DFT-LDA gives TaWMoP3 (P3m1) an E_form of -0.77 eV per atom.

PET-OMat-S (machine-learned potential) predicts that Ta₃NbC₂N₂ (P3m1) has an E_form of -0.40 eV per atom.

PET-MAD-S 1.6 (machine-learned potential) predicts that the Hf-Ag compound Hf₂Ag (I4/mmm) has an E_form of -0.10 eV per atom.

SevenNet-0+D3(BJ) (machine-learned potential) gives magnesium zirconate (MgZrO₃) (R3c) an E_form of -3.16 eV per atom.

TPSS predicts that PbTiO3 (P4/mbm) (remark: doubtful: it includes the strain energy of another functional's geometry) has an E_form of -2.36 eV per atom. Experimentally, PbTiO3 (tetragonal, P4mm) has a formation enthalpy of -1145.2 kJ/mol (298 K).

DFT (PBEsol) predicts that HfSiC₂ (P3m1) has an E_form of -0.10 eV per atom.

DFT (PBEsol) predicts that Mg₄P₂Se (P4/mmm) has an E_form of -0.52 eV per atom.

DFT (PBEsol) gives monoclinic Sr₂CaWO₆ an E_form of -2.91 eV per atom.

DFT (PBE) gives the aluminum gallium arsenide Al₄Ga₃As₇ (R3m) (R3m configuration, 43% heteroatomic pairs) an E_form of -0.43 eV per atom.

AM05 gives the aluminum niobium carbide AlNbC₂ (P3m1) (remark: doubtful: it includes the strain energy of another functional's geometry) an E_form of 0.14 eV per atom.

r2SCAN meta-GGA gives the La-Ce-Al-Sn compound LaCeAl₂Sn₂ (P6̄m2) (remark: doubtful: it includes the strain energy of another functional's geometry) an E_form of -0.61 eV per atom.

PET-OMAD-S+D3(BJ) (machine-learned potential) predicts that InGa4N5 (I-4m2) has an E_form of -0.53 eV per atom.